DFT results

[PBEsol] SnAu₃Cu₂ [No. 1] (remark: doubtful: the cell and its end members may not have kept one structure): ΔH_mix relative to Au₅Sn (R32) and Cu₅Sn (R32) = -4.702 meV per atom